Calculated properties

Compound & System & Theory & Remark & Result \\
\hline
amine-functionalized monoclinic HfO$_{2}$(001) bearing 3.8 bridging NH$_{2}$ and 3.8 bridging OH groups per square nanometer & reaction O-H* + MoO2Cl2 → O-MoO2Cl* + HCl at a full inhibitor layer of aniline (bound by aniline + NH2* → C6H6N* + NH3; 3.8 per nm²), supercell area of 1.06 nm² & HSE06-D3(BJ)//r2SCAN+rVV10 & not checked against measurements; from a constrained structure, not a true saddle; the slab has a lower form & transition-state energy referenced to the reactants at infinite separation 1.11 eV; transition-state energy relative to the adsorbed state 1.84 eV; increase in TS energy caused by the inhibitor, relative to the uninhibited surface, each at its best site 1.91 eV \\
bare W(110) surface & reaction Hf(NMe2)4 → C8H23HfN4* + H* (by C-H scission; Hf(NMe2)4 = tetrakis(dimethylamido)hafnium) at a full inhibitor layer of (3-aminopropyl)triethoxysilane (bound by APTES → SiC7H18NO2* + C2H5O*; 1.3 per nm²), supercell area of 1.48 nm² & r2SCAN+rVV10 & not checked against measurements; the reference layer relaxed to a lower form & transition-state energy referenced to the reactants at infinite separation 1.00 eV; transition-state energy relative to the adsorbed state 1.71 eV; increase in TS energy caused by the inhibitor, relative to the uninhibited surface, each at its best site 4.62 eV \\
amorphous TiO$_{2}$ with 4.1 OH per 100 Å² of surface & reaction Ru(acac)2(CO)2 → Ru(acac)(CO)2* + acac* (Ru(acac)2(CO)2 = bis(acetylacetonato)dicarbonylruthenium), supercell area of 1.46 nm² & r2SCAN+rVV10 & this method missed its lab check on barriers; one patch of a glass that a learned potential made; the saddle may be that of another motion & transition-state energy referenced to the reactants at infinite separation -0.69 eV; largest local barrier along the path, from an on-path minimum 0.88 eV \\
amorphous Si$_{3}$N$_{4}$ surface with 4.3 NH$_{2}$ nm⁻² and 4.3 NH nm⁻² & reaction N-H* + MoCp2H2 → N-MoH2(C5H5)* + CpH (MoCp2H2 = bis(cyclopentadienyl)dihydridomolybdenum) at a full inhibitor layer of acetic acid (bound by AcOH + NH2* → C2H3O2* + NH3; 4.3 per nm²), less one molecule per cell,, supercell area of 1.16 nm² & ωB97M-V//r2SCAN+rVV10 & not checked against measurements; its edge-sharing tetrahedra may be unusually reactive; one patch of a glass that a learned potential made; the slab has a lower form & transition-state energy referenced to the reactants at infinite separation 2.99 eV; transition-state energy relative to the adsorbed state 4.00 eV; increase in TS energy caused by the inhibitor, relative to the uninhibited surface, each at its best site 1.20 eV; ΔE$_{r}$ for forming the adsorbed products from the non-interacting reactants 2.08 eV; ΔE$_{rxn}$ (separated reactants → separated products) 2.37 eV \\